Calculated properties

Compound  System  Method  Lowest Hirshfeld spin population on one silyl ligand  Highest Hirshfeld spin population on one silyl ligand
gaseous i-Si4H10⁻  doublet, anion of: isotetrasilane  ωB97X-D3(BJ)  0.05  0.30